Computed values

1. monoclinic hafnia (P21/c), complex of a lanthanum atom occupying a hafnium lattice site and a silicon atom occupying a hafnium lattice site, charge -1, C1 symmetry: DFT-r2SCAN (remark: the structure may be metastable in r2SCAN) mean separation of the defect's silicon atom from 3 neighbouring oxygen atoms 1.652 Å, net integrated spin magnetization 0 μB